DFT results

Q: What does B2GP-PLYP-D3(BJ)//ωB97X-D3(BJ) give for the gas-phase dissociative ionization e⁻ + SiCl2(PMe3) → SiCl2⁺ + PMe3 + 2 e⁻ (remark: not checked against measurements)?
A: The thermodynamic threshold (T = 0 K) is 10.68 eV.

Task: estimate the CCSD(T)//ωB97X-D3(BJ) result for dissociative electron attachment to gas-phase SrF yielding F⁻ and Sr (remark: not checked against measurements).
Answer: thermodynamic threshold (T = 0 K) 2.10 eV